Q: What does r2SCAN+rVV10 give for Ag₂BeSnS₄(213) surface in I4̄, tetragonal (remark: may be polar)?
A: The specific surface energy is 0.68 J/m^2.

Task: estimate the r2SCAN+rVV10 result for La₅Pb₃(112̄2) surface in P6₃/mcm, hexagonal.
Answer: specific surface energy 0.92 J/m^2

Task: estimate the DFT-r2SCAN result for LaGdAl₄(311) surface in F4̄3m, cubic.
Answer: specific surface energy 1.22 J/m^2

Task: estimate the DFT-r2SCAN result for zinc blende BN(331) surface (remark: may be polar).
Answer: specific surface energy 4.00 J/m^2

Q: What does r2SCAN+rVV10 give for InGa₇Se₂₀(100) surface in Cm, monoclinic?
A: The specific surface energy is 0.20 J/m^2.

Q: What does r2SCAN+U give for PbMg₂₄Zn₄Ni₃O₃₂(101) surface in I4/mmm, tetragonal?
A: The specific surface energy is 1.25 J/m^2.

Task: estimate the DFT-PBEsol result for Cu3Au-type VIr₃(221) surface.
Answer: specific surface energy 3.24 J/m^2

Task: estimate the DFT-r2SCAN result for the (113) surface of Y4ThPd15 in P4/mmm.
Answer: specific surface energy 1.62 J/m^2